{"compound": "Rb5KH6", "space_group": "C2/m", "method": "r2SCAN+rVV10", "shortest K–H bond length [Å]": 2.87, "shortest Rb–H bond length [Å]": 2.94}
{"compound": "Sr6ZnAl", "space_group": "I4/mmm", "method": "r2SCAN meta-GGA", "shortest Sr–Al bond length [Å]": 3.42, "shortest Sr–Zn bond length [Å]": 3.42, "first-neighbor distance r(Sr–Sr) [Å]": 3.74}
{"compound": "AgInSn2Se6", "space_group": "C2/c", "method": "r2SCAN+rVV10", "shortest Sn–Se bond length [Å]": 2.54, "shortest Ag–Se bond length [Å]": 2.61, "shortest In–Se bond length [Å]": 2.61}
{"compound": "CaMnCuC", "space_group": "P4/nmm", "method": "r2SCAN meta-GGA", "shortest Mn–C bond length [Å]": 2.00, "first-neighbor distance r(Cu–Cu) [Å]": 2.41, "shortest Ca–C bond length [Å]": 2.86}
{"compound": "K2RuONI5", "space_group": "Pnma", "method": "r2SCAN+rVV10", "shortest O–N bond length [Å]": 1.15, "shortest Ru–N bond length [Å]": 1.72, "shortest Ru–I bond length [Å]": 2.73, "shortest K–I bond length [Å]": 3.63}
{"compound": "alpha-TeI", "method": "r2SCAN+rVV10", "shortest Te–I bond length [Å]": 2.76, "first-neighbor distance r(Te–Te) [Å]": 2.81}
{"compound": "Sc2Cu2Zn", "space_group": "Immm", "method": "r2SCAN meta-GGA", "first-neighbor distance r(Cu–Cu) [Å]": 2.38, "shortest Cu–Zn bond length [Å]": 2.52, "shortest Sc–Cu bond length [Å]": 2.69}
{"compound": "K3LiCe3S8", "space_group": "R-3m", "method": "r2SCAN+rVV10", "shortest Ce–S bond length [Å]": 2.70, "shortest Li–S bond length [Å]": 2.79, "shortest K–S bond length [Å]": 3.14}
{"compound": "Ba3Pd7Sn2", "space_group": "R-3m", "method": "r2SCAN meta-GGA", "shortest Pd–Sn bond length [Å]": 2.67, "first-neighbor distance r(Pd–Pd) [Å]": 2.83, "shortest Ba–Pd bond length [Å]": 3.37, "shortest Ba–Sn bond length [Å]": 3.42}
{"compound": "Li3Pm2YTe6", "space_group": "C2/m", "method": "r2SCAN+rVV10", "shortest Li–Te bond length [Å]": 3.03, "shortest Y–Te bond length [Å]": 3.08, "shortest Pm–Te bond length [Å]": 3.13}
{"compound": "LuWO4Cl", "space_group": "C2/m", "method": "r2SCAN meta-GGA", "shortest W–O bond length [Å]": 1.75, "shortest Lu–O bond length [Å]": 2.23, "shortest Lu–Cl bond length [Å]": 2.66}
{"compound": "PdTi3Se6", "space_group": "R-3", "method": "r2SCAN meta-GGA", "shortest Ti–Se bond length [Å]": 2.56, "shortest Pd–Se bond length [Å]": 2.64}
{"compound": "Ti2CrPt9", "space_group": "P4/mmm", "method": "r2SCAN meta-GGA", "shortest Ti–Pt bond length [Å]": 2.70, "first-neighbor distance r(Pt–Pt) [Å]": 2.75, "shortest Cr–Pt bond length [Å]": 2.77}
{"compound": "GaCrTiO6", "space_group": "P42nm", "method": "r2SCAN+U", "shortest Cr–O bond length [Å]": 1.83, "shortest Ti–O bond length [Å]": 1.90, "shortest Ga–O bond length [Å]": 1.94}
{"compound": "Hf4NiIr3", "space_group": "I4/mmm", "method": "r2SCAN meta-GGA", "shortest Hf–Ir bond length [Å]": 2.72, "shortest Hf–Ni bond length [Å]": 2.80}
{"compound": "HfMn", "space_group": "Pm-3m", "method": "r2SCAN meta-GGA", "shortest Hf–Mn bond length [Å]": 2.85}
{"compound": "Ba3Ga2N4", "space_group": "C2/c", "method": "r2SCAN meta-GGA", "shortest Ga–N bond length [Å]": 2.00, "shortest Ba–N bond length [Å]": 2.73}
{"compound": "MgNbIrCu", "space_group": "F-43m", "method": "r2SCAN meta-GGA", "shortest Mg–Cu bond length [Å]": 2.70, "shortest Mg–Ir bond length [Å]": 2.70, "shortest Nb–Ir bond length [Å]": 2.70}
{"compound": "cubic RbClO4", "space_group": "F-43m", "method": "r2SCAN meta-GGA", "shortest Cl–O bond length [Å]": 1.45, "shortest Rb–O bond length [Å]": 3.20}
{"compound": "BaCaPI", "space_group": "R3m", "method": "r2SCAN+rVV10", "shortest Ca–P bond length [Å]": 2.91, "shortest Ba–P bond length [Å]": 3.13, "shortest Ca–I bond length [Å]": 3.40}
{"compound": "WPd12Zn3", "space_group": "P4/mmm", "method": "r2SCAN meta-GGA", "shortest Pd–Zn bond length [Å]": 2.70, "first-neighbor distance r(Pd–Pd) [Å]": 2.71, "shortest W–Pd bond length [Å]": 2.71}
{"compound": "V2WMo", "space_group": "Fm-3m", "method": "r2SCAN meta-GGA", "shortest V–Mo bond length [Å]": 2.65, "shortest V–W bond length [Å]": 2.65}
{"compound": "Pd4Pt7Sb", "space_group": "C2/m", "method": "r2SCAN meta-GGA", "first-neighbor distance r(Pd–Pd) [Å]": 2.75, "first-neighbor distance r(Pt–Pt) [Å]": 2.75, "shortest Pt–Sb bond length [Å]": 2.80}
{"compound": "Y2ZrRhPt2Zn3", "space_group": "Amm2", "method": "r2SCAN meta-GGA", "shortest Rh–Zn bond length [Å]": 2.58, "shortest Zr–Rh bond length [Å]": 2.61, "shortest Pt–Zn bond length [Å]": 2.66, "shortest Y–Pt bond length [Å]": 2.94}